DFT results

CaPdO<sub>3</sub> (space group C2/m) / vdW-DF / volume per atom 13.3 Å³/atom